Calculated properties

mBEEF predicts that Ti$_4$PtNiAl$_6$ [Imm2] (remark: doubtful: it includes the strain energy of another functional's geometry) has a formation energy of -0.60 eV/atom. BEEF-vdW gives Ni$_5$BiIn$_9$ [P31m] (remark: doubtful: it includes the strain energy of another functional's geometry) a formation energy of 0.06 eV/atom. HSE06 predicts that Ru$_5$Pt$_4$Mn [P4/mmm] (remark: not the ground state; doubtful) has a formation energy of 0.29 eV/atom. HSE06 predicts that LiBaAgHfS$_4$ [P$\bar{4}$2c] has a formation energy of -1.51 eV/atom.